TaWN2 (Pmm2), C substituting for N (next to 4 Ta and 2 W), 1 in 16 by PBEsol → substitution energy E_sub 0.3 eV